Simulation summary

* one Cu atom filling a monovacancy 4.6 Å beneath the Ru(10-10) surface: r2SCAN+rVV10 on rescaled rev-vdW-DF2 geometries (remark: the same calculation in rev-vdW-DF2 missed its lab check on pure metals) E_f(Cu_Ru) with respect to solid Cu and Ru 0.85 eV
* (111) face of aluminum with one tungsten atom incorporated substitutionally in its first atomic layer: BEEF-vdW on rescaled rev-vdW-DF2 geometries (remark: the same calculation in rev-vdW-DF2 missed its lab check on pure metals) E_f(W_Al) with respect to solid W and Al 0.43 eV, segregation energy relative to the equivalent site 4.7 Å below the surface (negative if this site is favored) 0.85 eV
* one Ge atom filling a single Si vacancy 4.9 Å beneath the Ni/Si-terminated (111) facet of NiSi, c > a > b cell setting: BEEF-vdW on rescaled rev-vdW-DF2 geometries (remark: the same calculation in rev-vdW-DF2 missed its lab check on pure metals) E_f(Ge_Si) with respect to solid Ge and Si 0.49 eV
* substitutional B at the Ti site 4.6 Å below the Si/Ti-terminated C54-TiSi₂(131) surface, lattice parameters a < b < c, B moves off the lattice site on relaxation: rev-vdW-DF2 (remark: this method missed its lab check on pure metals; metastable, as the impurity lies lower away from the site) ΔE_sub (B from BH₃(g) − 3/2 H₂(g), Ti to Ti(s)) 3.55 eV
* Si in place of one Ni atom 0.2 Å below the Al/Ni-terminated NiAl(110) surface: rev-vdW-DF2 (remark: this method missed its lab check on pure metals) energy to replace one nickel atom with silicon, using solid silicon and ferromagnetic solid nickel as reservoirs 0.80 eV, segregation energy relative to the equivalent site 4.2 Å below the surface (negative if this site is favored) -1.37 eV
* one Ta atom filling a single Si vacancy 3.0 Å beneath the Co/Si-terminated (100) facet of CoSi: BEEF-vdW on rescaled rev-vdW-DF2 geometries (remark: the same calculation in rev-vdW-DF2 missed its lab check on pure metals; the clean slab may be magnetic) E_f(Ta_Si) with respect to solid Ta and Si 1.23 eV
* B in place of one Ir atom 0.7 Å below the stepped Ir(211) surface, B relaxes off the site: r2SCAN+rVV10 on rescaled rev-vdW-DF2 geometries (remark: the same calculation in rev-vdW-DF2 missed its lab check on pure metals) ΔE_sub (B from BH₃(g) − 3/2 H₂(g), Ir to Ir(s)) -0.38 eV, segregation energy relative to the equivalent site 4.6 Å below the surface (negative if this site is favored) -1.02 eV
* one Si atom filling a monovacancy 3.0 Å beneath the Mo(100) surface: r2SCAN+rVV10 on rescaled rev-vdW-DF2 geometries (remark: the same calculation in rev-vdW-DF2 missed its lab check on pure metals) E_f(Si_Mo) with respect to solid Si and Mo -0.61 eV, segregation energy relative to the equivalent site 4.6 Å below the surface (negative if this site is favored) -0.50 eV
* (110) face of tantalum with one silicon atom incorporated substitutionally in its first atomic layer: BEEF-vdW on rescaled rev-vdW-DF2 geometries (remark: the same calculation in rev-vdW-DF2 missed its lab check on pure metals) E_f(Si_Ta) with respect to solid Si and Ta -1.11 eV, segregation energy relative to the equivalent site 4.6 Å below the surface (negative if this site is favored) -0.63 eV
* B in place of one Co atom in the top plane of the ferromagnetic Co(0001) surface: r2SCAN+rVV10 on rescaled rev-vdW-DF2 geometries (remark: the same calculation in rev-vdW-DF2 missed its lab check on pure metals) B_Co defect formation energy with chemical potentials from gas-phase BH₃ minus 3/2 H₂ for B and the ferromagnetic elemental solid for Co -0.57 eV, segregation energy relative to the equivalent site 4.0 Å below the surface (negative if this site is favored) -0.53 eV
* Cl in place of one Si atom 1.5 Å below the Si-terminated CoSi2(111) surface: rev-vdW-DF2 (remark: this method missed its lab check on pure metals; the thin clean slab is slightly more stable with its upper planes slid; metastable, as the impurity lies over 1 eV lower away from the site) reaction energy for substituting Cl for Si, consuming HCl(g) and yielding ½ H₂(g) and Si(s) 3.02 eV, segregation energy relative to the equivalent site 6.1 Å below the surface (negative if this site is favored) 0.03 eV
* one iodine atom replacing silicon 4.2 Å into CsCl-type RuSi from the (110) facet terminated by ruthenium and silicon: r2SCAN+rVV10 on rescaled rev-vdW-DF2 geometries (remark: the same calculation in rev-vdW-DF2 missed its lab check on pure metals) reaction energy for substituting I for Si, consuming HI(g) and yielding ½ H₂(g) and Si(s) 5.80 eV